rhombohedral Br6Li2PRb in R-3 | LDA | V/N 28.7 Å^3/atom
HfPdCuGe2 in I-4m2 | LDA | V/N 15.3 Å^3/atom